crystal, symmetry, case, functional, remark, work function Φ [eV]
tetragonal Mn1 Ru4 V5(101), P4/mmm, 11.5 Å film, BEEF-vdW, -, 4.18
Sc4AsTe3, I4/mmm, "(100) surface, 11.4 Å film", PBEsol, -, 3.53
orthorhombic Fe1 Ni5(010), Cmmm, 15.6 Å film, HSEsol, doubtful, 4.25
ZrTiPdIn, P4mm, "(110) surface, 6.4 Å film", rev-vdW-DF2, -, 4.24
Ag6Cu, R-3, "(10-11) surface, 14.2 Å film", r2SCAN, -, 4.12
tetragonal Ga6 Ir4 Y1(001), I-42m, 4.6 Å film, HSE06, -, 4.85
orthorhombic Ba2 In1(010), Pnma, 11.7 Å film, r2SCAN-L, -, 2.53
tetragonal Au1 Ir1 Ti4(110), P4/mmm, 8.6 Å film, HSE06, -, 4.06
rhombohedral Rh4 Sc2 Sn1 Zn1(10-10), R-3m, 3.8 Å film, r2SCAN, -, 3.89
Hf1 O8 Ti2 W1, -, "thin film exposing the (100) face, about 10 Å thick ({100} on the underlying tetragonal axes)", r2SCAN, doubtful: the cell isn't fully relaxed, 4.89
tetragonal Ag1 Ca1 Ge1 Ni1(100), P4/nmm, 9.8 Å film, PBEsol, -, 3.42
Ni2Cu3Al3, P-62m, "(10-10) surface, 5.6 Å film", r2SCAN, -, 4.57
SrTiSn3, P63/mmc, "(11-20) surface, 6.9 Å film", r2SCAN+SOC, -, 4.20
cubic Ba6 Pd1 Sr2(111), Fm-3m, 7.2 Å film, PBEsol, -, 2.27
orthorhombic P1 Sc3(010), Pnma, 12.4 Å film, PBEsol, -, 3.27
PtIn2, Fm-3m, "(311) surface, 7.7 Å film", r2SCAN, -, 4.43
tetragonal Mo4 Si3 V1(101), I4/mcm, 10.7 Å film, r2SCAN+SOC, -, 4.34
Nb5Pd4As4, -, "(110) film, about 7 Å thick, with Au for the outermost Pd", optB88-vdW, -, 4.98
LuPb2, I4/mmm, "(101) surface, 3.6 Å film", PBEsol, -, 4.03
tetragonal Te4 Ti5(110), I4/m, 14.3 Å film, r2SCAN, -, 3.81
monoclinic Ba1 In1 Pd1(001), C2/m, 17.1 Å film, HISS, -, 2.28
Ag5 Al1 La6, -, "thin film exposing the (010) face, about 8 Å thick ({110} on the underlying cubic axes), with Mg for the outermost Ag", HSE06, -, 3.44
cubic Rb3Bi(110), Fm-3m, 9.5 Å film, HISS+SOC, -, 2.60
Ag5In2Sn2, P-1, "(010) surface, 5.1 Å film", HSE06, -, 4.10
orthorhombic Co3 Cu4(110), Imm2, 10.1 Å film, r2SCAN, -, 4.84
Y3Co2Ni, P4/mmm, "(110) surface, 7.0 Å film", HSE12s, doubtful, 3.39
hexagonal Al6 Mn1 Si2(10-10), P-62m, 17.7 Å film, r2SCAN, -, 3.72
Nb7Ir6, R-3m, "(10-11) surface, 8.9 Å film", v2-sregTM, -, 4.49
CaPtSiGe2, I4mm, "(100) surface, 4.4 Å film", r2SCAN+SOC, -, 4.38
Sc2In2GaN5, C2/m, "(100) surface, 9.2 Å film", PBEsol, -, 5.15
cubic Be1 Cu1(110), Pm-3m, 20.7 Å film, HSE06, -, 5.14
hexagonal Fe3 Si1 V2(10-10), P63/mmc, 8.0 Å film, r2SCAN, doubtful, 4.51